First-principles data

## beta-SeO2 (110) surface, O termination above SeO, from the bulk band edges
r2SCAN+rVV10 results
electron affinity: 3.67 eV

## Cu2O (120) surface (space group P21/m), 2 Cu termination above O
r²SCAN results
work function: 4.84 eV
lab value: Cu2O (Pn-3m): work function 4.9 eV (photoemission spectroscopy)

## C9H10HoNO9 (space group P-1)
HSE results
remark: 4f levels left out
calculated layer band gap: 3.95 eV

## Tl2CO3 (100) surface (space group C2/m), Tl termination above Tl and CO3
r2SCAN+rVV10 results
outer atoms move out from slab middle (Tl): -0.05 Å

## Sc3C4 (101) surface (space group P4/mnc), Sc (out of ScC) termination above C
r²SCAN results
work function: 2.58 eV

## Cd7ZnTe8 (space group F-43m), H_i, in the growth that favours it most
r2SCAN+rVV10 with HSE06 band edges results
formation energy with Fermi level at valence band top (charge +1): 1.04 eV
formation energy with Fermi level at valence band top (charge -1): 3.07 eV

## Fe3SnGe (10-11) surface (space group R-3m), FeGe termination above Sn
r²SCAN results
outer atoms move out from slab middle (Fe): -0.02 Å
outer atoms move out from slab middle (Ge): 0.12 Å

## SnMoF5 (010) surface (space group C2/c), Sn termination above 2 F, F, 2 F and 2 Mo, from the bulk band edges
HSE results
electron affinity: 1.23 eV